Within PBEsol, the (100) facet of orthorhombic Nb2WTiO8 in Cmmm, No. 65 (6.8 Å film) is found to have an E_vac − EF of 4.2 eV.